Calculated properties

* amorphous InGaZnO4 quenched at 270 K/ps, O atom (bonded to 1 In and 2 Ga; 2.87 Å from the defect) at an O vacancy holding one H (charge +1; as H on metal; the missing O was bonded to 2 In and 1 Ga; nearest metals Ga at 1.5 Å, In at 2.2 Å, In at 2.7 Å, Ga at 3.5 Å and Ga at 3.6 Å): LAK on r2SCAN geometries (remark: such values missed their lab check; a learned potential made the glass) quadrupole coupling C_Q of ¹⁷O 5.29 MHz